- hydroxylated monoclinic ZrO2(-111), with 4.5 bridging OH per nm², band of the O-H stretch of OH bonded to Hf and two Zr (one mode per cell) at the reacting site after the step O-HfCl3* + H2O → O-HfCl2(OH)* + HCl (earlier: HfCl4 binds at O-H and loses Cl as HCl), 1.3 nm² cell: DFT-PBEsol (remark: such values missed their lab check in r2SCAN+rVV10; the product may have lower forms) ω$_{harm}$ 3632 cm-1